{"formula": "chalcopyrite SnMnAs2", "xc": "r2SCAN+rVV10", "net spin moment [Bohr magnetons per atom]": 0.0}